{"compound": "Mo₃Ti₃N₄", "space_group": "P4mm, No. 99", "method": "PET-OMat-S (machine-learned potential)", "volume [Å³ per atom]": 11}